DFT results

sapphire (Al2O3), germanium–nitrogen complex (Ge_Al–N_O), charge +1, spin 1/2, about C1 symmetry, nucleus: Al with 5 O at 1.82 to 2.01 Å and 1 N at 2.10 Å, 2.1 Å from the atom with the most spin; r²SCAN on HSE06 geometries (remark: the isotropic part lacks core polarization); isotropic ²⁷Al hyperfine coupling a: -0.45 MHz; axial ²⁷Al hyperfine coupling b (A∥ = a + 2b): 3.48 MHz
wurtzite AlN in P6_3mc, no. 186, potassium-on-aluminum substitution (K_Al), charge -1, spin 1/2, about Cs symmetry, nucleus: Al with 4 N at 1.88 to 1.91 Å, 3.19 Å from the atom with the most spin; DD-PBE0 on HSE06 geometries (remark: the isotropic part lacks core polarization); isotropic ²⁷Al hyperfine coupling a: 1.33 MHz; axial ²⁷Al hyperfine coupling b (A∥ = a + 2b): 0.72 MHz